β-gallium oxide, Mn atom occupying a Ga lattice site, charge 0, spin 2, on the Ga site with 6 O at a mean 2.00 Å, about C1 symmetry, nucleus: Ga with 4 O at 1.81 to 1.87 Å, 3.35 Å from the atom with the most spin by DFT-HSE06 (remark: the isotropic part lacks core polarization) -> principal ⁶⁹Ga hyperfine value (smallest in size) 6.06 MHz, principal ⁶⁹Ga hyperfine value (middle in size) 6.88 MHz, principal ⁶⁹Ga hyperfine value (largest in size) 8.17 MHz